{"formula": "dissociation of WO2F2⁻ into WO2F and F⁻ in the gas phase", "xc": "ωB97M-V//ωB97X-D3(BJ)", "remark": "not checked against measurements", "dissociation energy at 0 K [eV]": 4.48}
{"formula": "gas-phase reaction Co(MeCp)(C4H6) → Co(MeCp) + butadiene", "case": "C4H6: butadiene", "xc": "a collision-limit estimate on r2SCAN-D4//PBE0-D3(BJ)", "remark": "not checked against measurements", "log10(k∞,max/s⁻¹) at 200 °C": -14.0, "log10(k∞,max/s⁻¹) at 300 °C": -7.9, "log10(k∞,max/s⁻¹) at 400 °C": -3.6}
{"formula": "gaseous Co(SiH3)(CO)4", "case": "name: tetracarbonyl(silyl)cobalt", "xc": "B2GP-PLYP-D3(BJ)//ωB97X-D3(BJ)", "remark": "not checked against measurements; the double hybrid and the other functionals disagree; spin-contaminated", "vertical ionization energy [eV]": 10.37, "adiabatic IP [eV]": 10.02, "VEA [eV]": -1.63, "adiabatic EA [eV]": -0.70, "negative-ion vertical detachment energy [eV]": 0.61}
{"formula": "α-aluminum(III) oxide", "sg": "R-3c", "case": "F_O–Zn_Al pair, q = 0", "xc": "r2SCAN", "remark": "such values missed their lab check", "initial-state chemical shift of the oxygen 1s binding energy, referenced to the perfect host, for the atom with the 3rd highest value among 3 distinct kinds located 2.1 Å from the centre of the defect [eV]": -0.27, "O 1s BE shift vs. defect-free bulk in the initial-state approximation (single atom 2.1 Å from the defect centre, 2nd highest in value of 3 environments at this distance) [eV]": -0.17, "oxygen 1s initial-state core-level shift (CLS) in binding energy with respect to the pristine crystal, for the one atom with the highest value among 3 inequivalent types 2.1 Å from the center of the defect [eV]": -0.05, "initial-state O 1s core-level binding energy shift relative to the pristine crystal for an atom 2.2 Å from the defect center [eV]": -0.31, "initial-state O 1s core-level binding energy shift relative to the pristine crystal for an atom 2.7 Å from the defect center [eV]": 0.12, "initial-state O 1s core-level binding energy shift relative to the pristine crystal for an atom 3.0 Å from the defect center [eV]": -0.25}
{"formula": "wurtzite Al0.75Sc0.25N with 8.33% B on the cation sublattice", "case": "(0001) film, 0% biaxial strain, one Al32Sc12B4N48 SQS", "xc": "r2SCAN+rVV10", "remark": "not checked against measurements", "ε_⊥^S (static, E ⊥ c)": 9.71, "static dielectric constant along c at fixed strain": 12.14}
{"formula": "Σ17 [001](530) symmetric tilt grain boundary in CsCl-type RhAl", "xc": "RPBE", "remark": "not checked against measurements", "specific grain boundary energy [J m-2]": 1.380}
{"formula": "the gas-phase reaction MoO2Br2 + SiH3NHSiH3 → MoO(N(SiH3)2)(OH)Br2", "case": "second reactant: a molecular model of an imide bridge; surface modeled: silicon nitride", "xc": "transition-state theory with Eckart tunneling on r2SCAN-D4//ωB97X-D3(BJ)", "remark": "not checked against measurements", "decadic logarithm of the reaction rate constant in cm³ per molecule per second at 100 °C in the high-pressure limit": -28.0, "decadic logarithm of the reaction rate constant in cm³ per molecule per second at 200 °C in the high-pressure limit": -25.5, "decadic logarithm of the reaction rate constant in cm³ per molecule per second at 300 °C in the high-pressure limit": -23.8, "decadic logarithm of the reaction rate constant in cm³ per molecule per second at 400 °C in the high-pressure limit": -22.6}
{"formula": "adsorbed SiI4 on Si-terminated TaSi2(10-12)", "xc": "rev-vdW-DF2", "remark": "this method missed its lab check; some starts fell apart, so it may be short-lived", "adsorption energy E_ads (negative = bound) [eV]": -0.82, "energy of formation from HI(g), SiH4(g) and H2(g) [eV]": -3.48}